First-principles data

Within r2SCAN+rVV10+SOC, Cd substituting for V in C15 TaV2 (Fd-3m) (1 in 16) is found to have a substitutional energy of 1.2 eV. the YBiO3 (10-11) surface (R-3, no. 148) (9.8-Å-thick slab) was studied in r2SCAN meta-GGA, where its E_vac − E_VBM equals 5.7 eV. Within DFT-LDA, Hf2PtSi2 (P4/mbm) is found to have a N(E) within ~0.2 eV of E_F of 0.413 states/eV per atom. A neutral lutetium vacancy in YLuO3 (R3c, no. 161) (30-atom supercell, referenced to the pure elements) was studied in MS1 (remark: doubtful: it includes the strain energy of another functional's geometry), where its E_f equals 12.7 eV. Within HSE06 hybrid DFT, SrCaCo4Ga2B2 (C2, no. 5) is found to have a calculated energy gap of 0.4 eV. Within DFT (PBEsol), HfZr2TiN4 (I-4m2, no. 119) is found to have a N(E) within ~0.4 eV of E_F of 0.386 states/eV per atom. RbCl3 (P-1, no. 2) was studied in HSE06 hybrid DFT, where its calculated energy gap equals 4.0 eV. Neutral antisite aluminum on the rhodium sublattice in W2RhAl5 (P4/mmm, no. 123) (32-atom supercell, referenced to the pure elements) was studied in SCAN (remark: doubtful: it includes the strain energy of another functional's geometry), where its E_f equals -0.6 eV.